Calculated properties

compound	symmetry	case	theory	remark	result	experiment
Ti4Ru2Fe4Ir2Zn3Ga	Fmm2	-	PBEsol	-	average nearest-neighbor distance around Zn (CN = 8) 2.568 Å	-
orthorhombic Pb2Sn2Se3Te	Amm2, No. 38	-	r2SCAN+rVV10	-	volume 28.6 Å^3/atom	-
Mg2ZrFeRh4	P4/mmm	Sn substituting for Mg (site 1 of 2), 1 in 8	r2SCAN+rVV10	doubtful: it includes the strain energy of another functional's geometry	substitutional energy -0.23 eV	-
akimotoite (MgSiO3)	R-3, No. 148	Zn substitutional on Mg (Zn_Mg), 1/8 substitution	HSE06	-	calculated largest energy gap near the Fermi level 7.651 eV; calculated gap between the highest occupied and lowest unoccupied levels 7.651 eV	undoped MgSiO3 (enstatite, Pbca): band gap 8.8 eV (300 K, normal-incidence specular reflectance)
tetragonal La2YSb2	P4/mbm, No. 127	Sn substitutional on Sb (Sn_Sb), 1/16 substitution	HSE06	-	D(E) averaged from about 0.4 eV below to about 0.4 eV above E_F 0.675 states/eV per atom	-
orthorhombic HfZrMoSi2	Cmmm, No. 65	-	PET-MAD-S 1.6 (machine-learned potential)	-	incompressibility 160 GPa	-
LiLaAg2P2	-	(10-10) film, film thickness ~15 Å, plane indexed on the ordered lattice	HSE06	-	calculated lowest direct bandgap 0.666 eV	-
monoclinic Fe2P2O7	C2/m, No. 12	-	PBEsol+SOC	-	maximum spin magnetic moment on a single atom 3.608 μ_B; highest atom-resolved orbital moment m_L in absolute value 0.037 μ_B	-
WTe2	P-6m2	sheet, 3 layers	r2SCAN+rVV10	-	m_e* 0.30 mₑ	-
tetragonal Ta2FeB2	P4/mbm, No. 127	neutral Fe vacancy (V_Fe), supercell size: 30 atoms	HSE12s	-	D(E) averaged from about 0.4 eV below to about 0.4 eV above E_F 0.224 states/eV per atom; near-E_F spin polarization -2.15 %; total spin magnetic moment of the cell 12.21 μ_B; maximum spin magnetic moment on a single atom 3.145 μ_B	-
rhombohedral KBiTe2	R-3m, No. 166	(11-20) surface plane, 6.8 Å thick film	r2SCAN	-	electron affinity (EA) 3.59 eV	-
tetragonal MgY2Sc	P4/mmm, No. 123	(110) surface plane, 7.4 Å thick film	optPBE-vdW	-	D(E) averaged from about 0.2 eV below to about 0.2 eV above E_F 2.050 states/eV per atom	-